Relaxed structures from a DFT study of these cases:
- a Ga dangling bond (backed by three As) with added OH near the interface of Al2O3 on In0.5Ga0.5As(110)
- a Ga dangling bond (backed by three As) near the interface of Al2O3 on In0.5Ga0.5As(110)

They can include metastable forms and reference structures, such as a clean host or a free molecule. Learned potentials proposed many of the starting structures, and made any amorphous part.

A periodic cell (Al60As54Ga30H4In24O91), relaxed in r2SCAN:
263
Lattice="11.849 0 0 0 12.4576 0 0.4713 -0.3127 30.4117" pbc="T T T"
As 1.676 4.134 0.121
As 1.645 8.236 0.172
As 7.363 8.268 0.181
As 1.65 12.442 0.296
As 7.819 4.143 0.419
Ga 3.116 6.199 0.473
Ga 9.076 1.9 0.64
Ga 8.897 6.457 0.659
Ga 8.943 10.031 0.728
Ga 2.79 2.103 0.834
Ga 2.752 10.303 0.794
As 7.735 12.281 0.796
H 8.547 12.299 2.075
In 0.248 4.135 2.334
In 0.297 8.225 2.425
In 6.138 4.172 2.496
As 10.458 6.204 2.544
In 6.074 8.22 2.469
In 0.195 12.365 2.485
As 10.509 2.038 2.613
As 4.477 2.126 2.608
As 4.455 6.171 2.572
As 10.471 10.249 2.63
As 4.422 10.267 2.593
In 5.862 12.406 2.694
As 1.759 -0.047 4.614
Ga 9.036 2.029 4.638
As 1.72 4.129 4.56
As 7.697 4.116 4.612
Ga 9.07 6.195 4.627
As 1.767 8.228 4.611
As 7.667 8.25 4.576
Ga 9.028 10.323 4.648
As 7.637 -0.047 4.656
Ga 3.093 2.067 4.681
Ga 3.153 6.165 4.651
Ga 3.096 10.318 4.68
In 0.162 -0.036 6.69
As 4.481 2.045 6.742
As 10.403 2.029 6.71
In 0.151 4.109 6.66
In 6.105 4.108 6.71
As 4.496 6.172 6.719
As 10.405 6.184 6.715
In 6.095 8.247 6.68
In 0.151 8.257 6.672
As 4.501 10.331 6.709
As 10.409 10.344 6.697
In 6.081 -0.033 6.762
As 1.76 -0.034 8.772
As 7.694 -0.031 8.818
Ga 9.06 2.042 8.802
Ga 3.113 2.054 8.815
As 1.739 4.118 8.762
As 7.692 4.11 8.805
Ga 3.113 6.188 8.765
Ga 9.058 6.189 8.803
As 1.747 8.267 8.759
As 7.697 8.263 8.763
Ga 3.119 10.339 8.754
Ga 9.053 10.347 8.764
As 4.495 6.179 10.813
In 6.095 8.247 10.837
As 4.522 10.34 10.783
As 10.412 10.349 10.822
In 0.17 -0.028 10.856
In 6.076 -0.011 10.883
As 4.479 2.052 10.901
As 10.419 2.052 10.883
In 0.181 4.113 10.875
In 6.105 4.114 10.899
As 10.427 6.189 10.887
In 0.173 8.274 10.861
Ga 3.193 10.344 12.843
Ga 8.98 10.359 12.833
As 1.8 -0.063 12.921
As 7.675 0.016 12.95
As 1.799 4.109 12.949
Ga 3.155 6.185 12.874
As 1.806 8.275 12.918
As 7.665 8.251 12.935
Ga 3.156 2.031 13.013
Ga 9.045 2.07 12.962
As 7.669 4.147 13.019
Ga 9.071 6.21 12.975
In 11.881 -0.093 14.85
As 4.689 10.441 14.816
As 10.309 10.3 14.859
As 10.48 2.064 15
In 12.076 4.116 15.04
As 4.425 6.187 14.982
As 10.513 6.222 15.029
In 6.061 8.222 15.024
In 12.047 8.388 14.996
In 6.054 4.108 15.129
In 6.322 0.076 15.205
As 4.485 2.031 15.156
Ga 2.674 6.501 16.703
Ga 3.158 10.503 16.674
As 1.629 -0.03 16.917
Ga 8.921 10.247 16.901
Ga 2.827 2.082 17.04
As 7.954 3.832 16.997
Ga 9.057 6.023 17.014
As 7.594 8.051 17.158
As 1.581 8.636 17.181
Ga 9.641 1.751 17.346
As 1.519 4.314 17.313
As 7.815 -0.03 17.378
H 5.303 11.287 17.666
O 4.478 11.014 18.094
H 7.166 4.034 18.277
O 10.305 9.977 18.278
O 3.577 6.613 18.371
O 10.867 2.829 18.463
O 3.374 1.461 18.904
O 9.978 5.541 18.868
O 10.454 0.5 19
Al 11.357 4.452 19.127
O 4.959 4.051 19.152
Al 10.931 11.339 19.207
Al 2.083 0.129 19.3
Al 3.761 5.253 19.434
O 5.15 8.938 19.54
Al 3.833 7.803 19.645
Al 7.005 8.403 19.614
Al 9.702 9.083 19.712
O 8.011 9.842 19.663
O 0.734 11.169 19.727
O 8.732 7.634 19.871
Al 4.799 10.665 19.923
Al 11.163 1.821 19.975
Al 4.011 2.664 20.011
O 6.283 11.564 20.064
O 2.739 4.054 20.248
O 3.119 11.28 20.239
O 1.089 1.349 20.282
Al 8.979 6.005 20.258
O 5.927 2.276 20.387
Al 6.227 3.99 20.403
O 0.675 5.675 20.412
O 2.257 8.338 20.38
O 7.329 5.359 20.541
Al 1.838 10.095 20.539
O 4.471 6.45 20.584
O 11.247 8.517 20.655
O 10.025 10.73 20.748
Al 6.307 0.663 20.77
O 10.916 3.591 20.757
Al 8.038 11.169 20.752
Al 0.749 7.374 20.91
O 8.039 0.506 21.098
O 6.662 7.91 21.383
Al 1.626 4.587 21.511
Al 5.92 6.288 21.63
O 10.651 1.162 21.683
O 3.527 2.138 21.694
Al 1.84 1.766 21.811
O 5.433 4.456 21.935
O 9.795 5.909 21.88
Al 11.131 9.936 21.964
O 4.917 10.19 21.982
O 5.228 0.429 22.075
Al 8.992 1.374 22.235
O 1.133 9.947 22.15
Al 10.174 4.176 22.26
O 7.716 10.448 22.374
O 1.107 3.174 22.54
Al 6.352 9.264 22.479
O 8.717 3.109 22.612
O 2.589 5.417 22.725
O 0.529 7.049 22.713
O 1.394 0.474 22.966
Al 4.802 1.957 23.017
Al 10.589 7.133 23.006
Al 11.448 0.396 23.061
Al 4.728 11.559 23.146
O 5.181 6.553 23.2
O 10.382 8.86 23.169
Al 4.289 5.002 23.349
O 10.993 11.221 23.292
O 8.898 0.399 23.711
O 11.098 4.363 23.738
Al 1.929 9.647 23.702
O 2.851 8.16 23.813
O 6.42 1.939 23.908
Al 1.928 6.599 23.923
Al 7.907 11.34 23.928
Al 7.565 3.268 24.116
O 4.245 3.399 24.068
O 6.066 8.744 24.137
O 3.177 10.872 24.114
O 4.069 0.709 24.163
O 6.206 11.643 24.159
Al 0.433 2.966 24.32
O 11.145 1.53 24.372
Al 4.489 7.642 24.39
Al 2.33 0.54 24.488
O 6.925 4.739 24.648
O 10.096 6.699 24.63
Al 10.678 10.015 24.59
O 3.551 6.015 24.914
O 0.661 9.66 24.902
O 8.823 10.237 24.948
O 2.031 2.211 24.972
Al 9.458 1.234 25.232
Al 5.936 0.602 25.271
Al 11.201 5.319 25.274
O 8.793 2.883 25.351
O 0.871 6.383 25.398
Al 3.663 2.766 25.598
O 12.059 3.822 25.875
Al 6.521 8.519 25.851
Al 3.311 11 25.946
O 2.038 -0.227 26.04
O 7.675 0.425 25.959
O 7.489 7.017 26.047
O 4.792 8.171 26.112
Al 9.239 7.025 26.156
O 4.99 1.784 26.348
Al 6.827 5.307 26.273
O 4.911 11.467 26.304
O 10.74 10.312 26.364
Al 3.751 5.596 26.64
O 2.963 3.973 26.75
O 10.158 5.636 26.767
O 2.499 9.692 26.808
Al 0.628 9.937 26.756
Al 8.948 10.087 26.778
O 10.053 1.377 26.88
O 7.1 9.81 26.908
Al 8.954 3.034 27.147
O 5.347 5.422 27.062
Al 1.155 6.808 27.144
Al 1.295 3.657 27.272
O 9.421 8.361 27.288
O 2.874 6.949 27.436
O 7.707 4.302 27.477
Al 3.714 8.552 27.51
O 12.124 8.269 27.579
Al 7.89 0.323 27.723
Al 5.731 10.723 27.691
Al 1.742 0.302 27.813
O 0.92 1.955 27.817
O 0.711 5.263 27.956
O 0.476 11.443 27.953
O 9.045 11.447 27.982
Al 4.942 1.205 28.092
O 3.371 0.556 28.249
Al 11.061 1.833 28.229
O 6.255 -0.137 28.309
O 8.005 1.978 28.263
O 10.379 3.484 28.303
Al 10.824 5.192 28.351
O 4.706 9.575 28.48
Al 10.64 8.243 28.617
Al 10.7 11.466 28.776
Al 6.928 3.316 28.851
O 5.406 2.565 29.044
O 10.495 6.595 29.351
O 10.684 0.692 29.5
O 10.573 9.801 29.488
H 4.668 5.896 29.746

A periodic cell (Al60As54Ga30H4In24O91), relaxed in r2SCAN:
263
Lattice="11.849 0 0 0 12.4576 0 0.4713 -0.3127 30.4117" pbc="T T T"
As 1.636 4.114 0.129
As 1.609 8.218 0.165
As 7.347 8.259 0.157
As 1.624 12.424 0.294
As 7.811 4.153 0.435
Ga 3.075 6.177 0.47
Ga 9.06 1.91 0.641
Ga 8.889 6.461 0.655
Ga 8.918 10.033 0.712
Ga 2.746 2.083 0.846
Ga 2.73 10.28 0.779
As 7.714 12.285 0.783
H 8.516 12.298 2.068
In 0.204 4.112 2.34
In 0.257 8.207 2.416
In 6.04 8.193 2.442
In 6.095 4.15 2.482
As 10.424 6.186 2.549
In 0.149 12.338 2.474
As 10.47 2.013 2.626
As 4.437 2.099 2.607
As 4.412 6.147 2.564
As 4.385 10.237 2.585
As 10.424 10.225 2.629
In 5.823 12.378 2.675
Ga 8.977 1.985 4.64
As 1.669 4.087 4.561
As 7.638 4.072 4.604
Ga 3.101 6.123 4.641
Ga 9.01 6.152 4.617
As 1.718 8.188 4.597
As 7.606 8.206 4.567
Ga 8.966 10.279 4.642
As 1.704 12.365 4.606
Ga 3.037 2.021 4.674
Ga 3.047 10.275 4.671
As 7.578 12.367 4.652
In 11.928 8.2 6.641
As 4.408 1.984 6.737
As 10.335 1.968 6.712
In 6.033 4.046 6.693
In 11.93 4.05 6.652
As 4.427 6.112 6.714
As 10.336 6.125 6.701
In 6.025 8.188 6.671
As 4.433 10.274 6.708
As 10.335 10.284 6.693
In 11.939 12.358 6.675
In 6.011 12.366 6.757
As 1.664 8.19 8.727
Ga 3.033 10.263 8.748
Ga 3.015 1.972 8.797
Ga 8.98 1.962 8.801
As 1.647 4.04 8.764
As 7.613 4.03 8.789
Ga 3.027 6.111 8.752
Ga 8.975 6.111 8.781
As 7.617 8.188 8.76
Ga 8.971 10.274 8.76
As 1.667 12.342 8.769
As 7.609 12.351 8.824
As 4.413 6.091 10.792
In 6.009 8.162 10.835
In 11.918 8.184 10.81
As 4.43 10.248 10.779
As 10.308 10.262 10.828
In 5.98 -0.103 10.887
As 10.312 1.949 10.898
As 4.373 1.952 10.875
In 5.992 4.005 10.857
In 11.925 4.015 10.877
As 10.322 6.094 10.865
In 11.925 12.335 10.86
Ga 3.071 6.092 12.85
Ga 3.104 10.242 12.841
Ga 8.854 10.283 12.837
As 1.711 4.019 12.941
Ga 8.897 6.057 12.906
As 1.706 8.171 12.853
As 7.559 8.151 12.945
As 1.717 12.296 12.919
As 7.503 -0.106 13.009
Ga 3.063 1.935 12.991
Ga 8.919 1.931 12.976
As 7.525 3.999 12.983
In 11.767 8.149 14.768
As 10.225 10.221 14.828
As 10.297 6.014 14.934
As 4.464 10.275 14.915
In 11.837 12.263 14.883
As 10.408 1.943 14.98
In 11.983 4.004 15.031
As 4.325 6.093 14.97
As 4.414 1.935 15.126
In 5.965 4.026 15.129
In 5.971 8.132 15.056
In 6.157 -0.087 15.32
Ga 2.625 9.966 16.524
Ga 2.534 6.331 16.67
Ga 8.928 10.224 16.925
As 1.628 12.248 16.949
Ga 2.794 1.958 17
As 7.888 3.782 16.983
Ga 8.964 5.986 17.018
As 1.037 8.199 17.044
As 7.549 8.046 17.201
Ga 9.567 1.717 17.321
As 1.454 4.149 17.3
As 7.779 -0.084 17.427
H 4.588 9.736 17.925
O 3.696 9.386 18.038
H 7.119 3.888 18.282
O 3.51 6.609 18.272
O 10.366 9.992 18.277
O 10.758 2.799 18.453
O 9.966 5.527 18.833
O 3.418 1.457 18.886
O 10.49 0.471 19.013
O 4.994 4.098 19.125
Al 11.321 4.411 19.062
Al 11.042 11.341 19.189
Al 2.148 0.132 19.306
Al 3.898 8.014 19.321
Al 3.839 5.362 19.424
Al 7.106 8.464 19.697
O 5.345 9.076 19.733
Al 9.794 9.117 19.731
O 8.116 9.893 19.713
O 0.849 11.182 19.745
O 8.819 7.672 19.86
Al 11.181 1.813 19.952
Al 4.031 2.722 19.966
O 6.32 11.595 20.115
O 2.811 4.135 20.225
Al 9.025 6.037 20.248
O 3.28 11.274 20.245
O 1.13 1.366 20.258
O 2.322 8.376 20.298
O 5.953 2.334 20.435
Al 6.256 4.056 20.381
O 0.723 5.725 20.417
O 4.613 6.642 20.393
O 7.378 5.403 20.518
Al 1.953 10.103 20.537
Al 4.938 10.63 20.474
O 10.976 3.608 20.724
O 11.323 8.56 20.674
Al 6.353 0.713 20.788
O 10.132 10.774 20.765
Al 8.148 11.228 20.782
Al 0.84 7.418 20.881
O 8.089 0.565 21.113
Al 1.681 4.644 21.484
O 6.83 7.946 21.48
Al 5.929 6.39 21.576
O 10.704 1.2 21.683
O 3.569 2.158 21.651
Al 1.878 1.801 21.789
O 5.427 4.576 21.878
O 9.866 5.949 21.862
Al 11.225 9.97 21.977
O 5.276 0.427 22.104
Al 9.054 1.44 22.24
Al 10.264 4.225 22.231
O 1.235 9.985 22.155
O 5.03 10.206 22.218
O 7.796 10.523 22.421
O 1.17 3.221 22.515
O 8.793 3.175 22.606
Al 6.523 9.259 22.607
O 2.638 5.472 22.715
O 0.603 7.118 22.71
O 1.447 0.515 22.956
Al 4.836 2.005 22.98
Al 10.661 7.176 22.995
Al 11.503 0.436 23.059
O 5.176 6.654 23.144
O 10.445 8.905 23.181
Al 4.336 5.071 23.329
O 11.068 11.26 23.309
Al 4.796 11.647 23.31
O 8.972 0.471 23.722
O 11.175 4.411 23.718
Al 1.985 9.695 23.727
O 6.492 2.028 23.869
Al 1.983 6.656 23.915
O 2.915 8.22 23.862
O 4.299 3.448 24.03
Al 7.993 11.42 23.97
Al 7.652 3.357 24.098
O 4.118 0.783 24.169
O 6.178 8.748 24.234
O 3.199 10.957 24.156
O 6.302 11.753 24.244
Al 0.507 3.016 24.301
O 11.215 1.584 24.362
Al 4.553 7.68 24.424
Al 2.376 0.559 24.491
O 6.955 4.796 24.644
O 10.152 6.731 24.621
Al 10.736 10.054 24.606
O 3.628 6.047 24.913
O 0.716 9.701 24.922
O 2.088 2.244 24.955
O 8.882 10.298 24.974
Al 6.106 0.785 25.248
Al 9.553 1.318 25.234
O 8.863 2.961 25.347
Al 11.264 5.355 25.264
O 0.933 6.419 25.394
Al 3.719 2.801 25.563
O 12.12 3.857 25.863
Al 6.574 8.518 25.949
O 7.777 0.534 25.971
Al 3.316 11.032 26.006
O 2.063 -0.177 26.06
O 7.551 7.025 26.098
Al 9.302 7.047 26.159
O 4.841 8.181 26.159
O 5.063 1.83 26.333
Al 6.876 5.33 26.288
O 4.923 11.402 26.34
O 10.79 10.328 26.382
Al 3.805 5.623 26.644
O 3.019 3.996 26.733
O 10.228 5.663 26.764
Al 0.665 9.956 26.783
Al 9.004 10.113 26.801
O 10.131 1.456 26.883
O 2.524 9.711 26.855
O 7.162 9.83 26.965
O 5.397 5.435 27.079
Al 1.206 6.835 27.144
Al 9.018 3.073 27.16
Al 1.35 3.684 27.262
O 9.472 8.383 27.293
O 2.922 6.969 27.445
O 7.759 4.326 27.48
Al 3.755 8.575 27.546
O 12.163 8.285 27.59
Al 7.941 0.362 27.737
Al 5.764 10.732 27.723
Al 1.776 0.338 27.836
O 0.967 1.993 27.83
O 0.769 5.289 27.954
O 0.511 11.473 27.969
O 9.1 11.493 27.98
Al 4.987 1.229 28.079
O 3.416 0.584 28.247
O 6.301 -0.106 28.292
Al 11.112 1.879 28.263
O 8.069 2.012 28.279
O 10.425 3.528 28.335
Al 10.884 5.226 28.356
O 4.755 9.575 28.537
Al 10.683 8.262 28.631
Al 6.969 3.342 28.847
Al 10.742 11.497 28.797
O 5.449 2.592 29.021
O 10.524 6.615 29.361
O 10.71 0.726 29.515
O 10.589 9.824 29.495
H 4.621 5.873 29.738

A periodic cell (Al60As54Ga30H4In24O91), relaxed in r2SCAN:
263
Lattice="11.849 0 0 0 12.4576 0 0.4713 -0.3127 30.4117" pbc="T T T"
As 1.803 8.312 0.036
As 7.421 8.308 0.173
Ga 3.161 10.327 0.178
Ga 3.405 2.427 0.366
As 7.831 4.152 0.436
Ga 3.302 6.329 0.382
Ga 9.111 1.92 0.644
Ga 8.923 6.476 0.644
Ga 9.021 10.036 0.731
As 7.813 12.295 0.786
H 8.65 12.319 2.05
In 0.491 0.065 2.055
In 0.449 4.237 2.174
In 0.421 8.325 2.269
As 4.512 10.382 2.333
As 10.597 6.277 2.431
As 10.71 2.123 2.461
As 4.638 2.227 2.489
In 6.251 4.278 2.54
As 4.582 6.282 2.528
In 6.161 8.35 2.454
As 10.691 10.415 2.474
In 5.971 0.025 2.653
As 1.883 0.065 4.346
As 1.845 4.241 4.444
Ga 3.21 10.423 4.432
Ga 9.232 2.124 4.518
Ga 3.21 2.179 4.498
Ga 9.243 6.319 4.524
As 1.887 8.331 4.465
As 7.859 8.392 4.471
Ga 9.231 10.472 4.528
As 7.8 0.071 4.571
As 7.899 4.227 4.552
Ga 3.271 6.275 4.569
In 0.321 0.081 6.475
In 0.287 4.232 6.542
In 0.302 8.384 6.546
As 4.623 10.454 6.496
As 10.561 2.141 6.602
As 4.615 2.159 6.561
In 6.247 4.22 6.598
As 4.653 6.302 6.615
As 10.557 6.315 6.617
In 6.249 8.39 6.552
As 10.567 10.47 6.598
In 6.217 0.08 6.653
As 1.898 0.089 8.589
Ga 3.254 2.175 8.626
As 1.892 4.25 8.63
As 1.898 8.396 8.633
Ga 3.266 10.468 8.566
As 7.828 0.09 8.715
Ga 9.197 2.162 8.68
As 7.836 4.236 8.687
Ga 3.269 6.322 8.658
Ga 9.191 6.324 8.687
As 7.829 8.398 8.655
Ga 9.194 10.475 8.662
As 4.646 10.47 10.62
In 0.308 0.097 10.69
As 4.629 2.178 10.7
In 0.316 4.255 10.728
As 4.63 6.323 10.727
In 0.317 8.411 10.733
In 6.237 8.389 10.736
As 10.548 10.48 10.73
In 6.213 0.103 10.777
As 10.562 2.183 10.754
In 6.236 4.257 10.76
As 10.564 6.331 10.77
Ga 3.312 10.481 12.675
As 1.904 0.073 12.786
Ga 3.273 2.156 12.757
Ga 9.172 2.208 12.822
As 1.933 4.248 12.803
Ga 3.285 6.34 12.793
As 1.92 8.415 12.812
As 7.804 8.401 12.843
Ga 9.143 10.497 12.774
As 7.814 0.146 12.852
As 7.815 4.295 12.862
Ga 9.21 6.36 12.859
As 4.811 10.574 14.641
In 12.015 0.068 14.777
As 4.661 2.165 14.85
As 10.463 10.443 14.83
As 10.567 2.205 14.877
In 0.324 4.255 14.866
In 6.162 4.29 14.917
As 10.623 6.349 14.944
As 4.551 6.364 14.916
In 0.332 8.499 14.918
In 6.234 8.372 14.968
In 6.487 0.159 15.123
Ga 2.829 2.44 16.432
Ga 3.218 10.627 16.448
Ga 2.836 6.605 16.707
As 1.837 0.239 16.808
As 7.959 4.009 16.866
Ga 9.146 6.151 16.942
Ga 9.103 10.325 16.909
As 7.758 8.19 17.112
As 1.729 8.778 17.088
Ga 9.583 2.003 17.166
As 1.596 4.428 17.173
As 7.929 0.067 17.373
H 5.253 11.721 17.523
O 4.629 11.043 17.823
H 7.127 4.173 18.116
O 3.579 6.619 18.438
O 10.389 9.949 18.358
O 10.836 2.805 18.464
O 9.93 5.526 18.878
O 10.526 0.388 19.067
Al 1.812 0.367 19.221
O 4.936 3.962 19.311
Al 11.183 4.373 19.285
O 5.428 8.667 19.334
Al 11.046 11.273 19.34
Al 4.937 10.359 19.411
O 3.389 1.061 19.522
Al 3.786 5.261 19.524
Al 3.77 7.912 19.735
Al 7.114 8.302 19.701
O 0.981 11.192 19.706
Al 9.728 9.07 19.793
O 8.036 9.824 19.791
O 8.755 7.58 19.88
O 3.381 9.814 19.923
Al 10.95 1.772 20.037
Al 3.912 2.589 20.208
O 6.048 11.414 20.221
O 0.895 1.459 20.338
O 2.701 4.039 20.282
Al 8.907 5.927 20.285
O 1.983 7.901 20.389
Al 1.744 9.706 20.419
O 0.464 5.376 20.488
Al 6.161 3.885 20.601
O 7.289 5.234 20.553
O 5.753 2.178 20.687
O 4.419 6.491 20.665
O 11.184 8.368 20.73
O 10.518 3.472 20.775
O 10.189 10.634 20.819
Al 7.767 11.097 20.892
Al 5.936 0.506 20.999
Al 0.554 7.092 20.971
O 7.733 0.394 21.262
O 6.73 7.785 21.491
Al 1.606 4.468 21.607
O 10.44 1.072 21.739
Al 5.812 6.257 21.736
Al 1.706 1.714 21.892
O 9.684 5.849 21.931
O 3.362 2.249 21.951
O 5.394 4.461 22.091
Al 11.143 9.82 22.073
O 1.136 9.853 22.115
O 4.826 0.255 22.306
Al 8.781 1.294 22.311
Al 9.98 4.1 22.338
O 4.865 9.823 22.379
O 7.626 10.349 22.511
O 0.896 3.117 22.566
O 8.529 3.039 22.693
Al 6.367 9.038 22.686
O 2.531 5.314 22.833
O 0.408 6.863 22.776
O 1.265 0.407 23.013
Al 11.292 0.328 23.105
Al 10.48 7.036 23.087
Al 4.584 1.914 23.246
O 5.07 6.552 23.296
O 10.354 8.77 23.265
Al 4.682 11.263 23.292
O 10.952 11.131 23.371
Al 4.241 4.942 23.546
Al 1.869 9.601 23.718
O 8.788 0.299 23.775
O 10.906 4.273 23.809
O 6.33 1.857 23.871
O 2.755 8.108 23.932
Al 1.85 6.524 23.992
Al 7.815 11.25 24.071
Al 7.414 3.232 24.186
O 3.083 10.879 24.185
O 4.169 3.354 24.32
O 6.104 11.594 24.326
O 10.992 1.458 24.42
Al 12.132 2.894 24.383
O 6.134 8.57 24.367
Al 4.412 7.615 24.53
Al 2.175 0.485 24.585
O 3.944 0.855 24.613
O 9.946 6.619 24.694
Al 10.627 9.947 24.677
O 6.777 4.691 24.761
O 1.821 2.141 25.034
O 3.491 5.99 25.016
O 0.617 9.617 24.952
O 8.757 10.139 25.046
Al 5.995 0.67 25.285
Al 9.347 1.163 25.29
Al 11.068 5.244 25.326
O 8.62 2.795 25.425
O 0.754 6.3 25.435
Al 3.595 2.432 25.845
O 11.904 3.76 25.931
O 7.673 0.294 26.008
Al 3.164 10.915 26.02
Al 6.44 8.391 26.081
O 1.832 12.075 26.087
Al 9.123 6.94 26.233
O 7.382 6.892 26.268
O 4.685 8.188 26.298
Al 6.689 5.204 26.409
O 10.686 10.287 26.442
O 5.401 1.886 26.459
O 4.711 11.345 26.537
Al 3.644 5.473 26.711
O 2.874 3.881 26.789
O 10.027 5.548 26.822
Al 0.576 9.94 26.828
O 9.921 1.33 26.95
O 2.411 9.627 26.948
Al 8.887 10.024 26.861
O 7.017 9.73 27.078
Al 8.813 2.951 27.22
O 5.225 5.365 27.219
Al 1.057 6.736 27.171
Al 1.213 3.6 27.27
O 9.354 8.304 27.318
O 3.26 1.24 27.478
O 2.77 6.848 27.48
O 7.562 4.194 27.593
O 12.055 8.217 27.595
Al 3.557 8.464 27.704
Al 7.817 0.237 27.788
Al 1.712 0.37 27.838
Al 5.643 10.635 27.819
O 0.79 1.96 27.892
Al 4.938 1.17 28.02
O 0.603 5.192 27.979
O 12.276 11.447 28.036
O 8.975 11.383 28.059
Al 10.957 1.801 28.262
O 6.162 -0.209 28.393
O 7.864 1.883 28.354
O 10.235 3.425 28.371
Al 10.73 5.117 28.381
Al 10.59 8.197 28.625
O 4.581 9.547 28.75
Al 10.657 11.437 28.795
Al 6.836 3.223 28.984
O 5.294 2.375 29.293
O 10.466 6.552 29.36
O 10.649 0.658 29.539
O 10.572 9.76 29.479
H 4.938 6.062 29.742
As 2.651 -0.117 30.276
As 2.365 3.979 30.4
